DFT results

MS-PBEl predicts that OsO2BrCl (No. 42) (remark: doubtful: it includes the strain energy of another functional's geometry) has a ΔE_mix vs. I4/mmm OsO2Cl2 and I4/mmm OsO2Br2 of 0.923 meV per atom.
r2SCAN+D3(BJ) predicts that Os3O6Br5Cl (No. 42) has a ΔE_mix vs. I4/mmm OsO2Cl2 and I4/mmm OsO2Br2 of 0.156 meV per atom.
MS-PBEl gives Os3O6BrCl5 (No. 42) (remark: doubtful: it includes the strain energy of another functional's geometry) a ΔE_mix vs. I4/mmm OsO2Cl2 and I4/mmm OsO2Br2 of 0.055 meV per atom.